Calculated properties

RuPd5GeSi2 [Amm2]
functional: MACE-MPA-0 (machine-learned potential)
lowest optical phonon at the zone centre (negative if imaginary): 35.24 cm⁻¹

BaAu3Ag2 [P6/mmm]
functional: vdW-DF2
lowest optical phonon at the zone centre (negative if imaginary): 31.92 cm⁻¹

Pb4Hg2Se2TeS3 [C2]
functional: SevenNet-0 (machine-learned potential)
remark: doubtful: it relaxed to a cell whose proportions differ from the given one's by over 8%
lowest optical phonon at the zone centre (negative if imaginary): -28.30 cm⁻¹

10H-silicon carbide [P3m1], +1% uniaxial deformation along [0001]
functional: r2SCAN
lowest optical phonon at the zone centre (negative if imaginary): 93.41 cm⁻¹
mean electronic relative permittivity: 6.639
long-wavelength refractive index (mean over directions): 2.577
birefringence (extraordinary less ordinary index): 0.059
lab value: unstrained SiC (hexagonal (moissanite), P63mc): refractive index 2.65 (single crystal); unstrained SiC (moissanite, P63mc): size of the birefringence 0.043 (synthetic); unstrained SiC (phase not stated): electronic permittivity 6.7 (table mostly at 300 K)

MoP2 (molybdenum diphosphide) [Cmc2_1], -1.5% uniaxial deformation along [100]
functional: PET-OMat-S (machine-learned potential)
lowest optical phonon at the zone centre (negative if imaginary): 179.8 cm⁻¹

tetragonal silicon disulfide, biaxially strained by +1.6% in the (001) plane, cell otherwise fixed
functional: PBEsol
lowest optical phonon at the zone centre (negative if imaginary): 110.8 cm⁻¹

TlSbF6 (thallium hexafluoroantimonate) [R-3]
functional: PET-MAD-S 1.6 (machine-learned potential)
lowest optical phonon at the zone centre (negative if imaginary): 45.04 cm⁻¹

CeSnO4 [P4/mmm], biaxially strained by -4.5% in the (001) plane, cell otherwise fixed
functional: rVV10+U+SOC
lowest optical phonon at the zone centre (negative if imaginary): -282.6 cm⁻¹

Pt2CuZn [Pmmm]
functional: MACE-MPA-0 (machine-learned potential)
lowest optical phonon at the zone centre (negative if imaginary): 79.41 cm⁻¹

ordered AlAs0.5Sb0.5 [R3m], -1% uniaxial deformation along [11-20]
functional: r2SCAN
lowest optical phonon at the zone centre (negative if imaginary): 63.55 cm⁻¹
mean lattice thermal conductivity at 300 K: 46.65 W/(m K)
lattice thermal conductivity across the c axis at 300 K: 50.03 W/(m K)
lattice thermal conductivity along the c axis at 300 K: 39.88 W/(m K)
mean lattice thermal conductivity at 300 K with a single isotope of each element: 47.72 W/(m K)

AuPS2 [Cm], +1.6% uniaxial deformation along [001]
functional: HSE06+D3
lowest optical phonon at the zone centre (negative if imaginary): 93.29 cm⁻¹

Y3LuO6 [P3m1]
functional: MACE-MPA-0 (machine-learned potential)
lowest optical phonon at the zone centre (negative if imaginary): 69.47 cm⁻¹

B8 barium monoxide, -2.4% uniaxial deformation along [1-100]
functional: PBEsol
lowest optical phonon at the zone centre (negative if imaginary): 82.46 cm⁻¹
mean electronic relative permittivity: 4.681
long-wavelength refractive index (mean over directions): 2.163
lab value: unstrained BaO (Fm-3m): electronic permittivity 4 (298 K); unstrained BaO (rock-salt, Fm-3m): refractive index 1.98 (at 589 nm)

Y3AlN4 [R3m], fixed In3AlN4 cell
functional: r2SCAN
lowest optical phonon at the zone centre (negative if imaginary): -43.19 cm⁻¹

ordered AlAs0.6Sb0.4 [R3m]
functional: PET-OMAD-S (machine-learned potential)
lowest optical phonon at the zone centre (negative if imaginary): 41.21 cm⁻¹
mean lattice thermal conductivity at 300 K: 27.58 W/(m K)
lattice thermal conductivity across the c axis at 300 K: 31.33 W/(m K)
mean lattice thermal conductivity at 300 K with a single isotope of each element: 27.87 W/(m K)

TiF2 (titanium difluoride) [R3m]
functional: r2SCAN+D3(BJ)
lowest optical phonon at the zone centre (negative if imaginary): 314.7 cm⁻¹